DFT results

PBEsol (partly with r2SCAN force constants) + T-matrix and Boltzmann transport run on 4H-silicon carbide (P6_3mc), B-on-Si substitution (BSi), 4H polytype, Si(h) site, q = -1, no phonon-carrier scattering, defect concentration 1×10²⁰ cm⁻³ (remark: the same calculation in r2SCAN missed its lab check on dopants that give free carriers) finished: mean phonon-defect scattering rate from the mass change alone (2 THz) = 0.030 ns⁻¹, mean phonon-defect scattering rate from the mass change alone (3 THz) = 0.15 ns⁻¹, mean phonon-defect scattering rate from the mass change alone (4 THz) = 0.48 ns⁻¹, mean phonon-defect scattering rate from the mass change alone (6 THz) = 2.5 ns⁻¹, mean phonon-defect scattering rate from the mass change alone (8 THz) = 11 ns⁻¹, mean phonon-defect scattering rate from the mass change alone (12 THz) = 69 ns⁻¹